Calculated properties

When Ni-for-Al substitution at the NiAl(110)‖w-AlN(000-1) (N-terminated) coincidence interface (one antisite atom per 0.93 nm², matched at 8:11 surface cells, rotated by 12.4°, AlN strained by 3.7% and -2.7%) is calculated with r²SCAN (remark: not checked against measurements; an idealized interface, with no sites tried inside the AlN; the conductor would break within itself first), the E_seg,FS (antisite, bulk NiAl substitutional site to NiAl fracture surface, negative if bound) is -0.19 eV.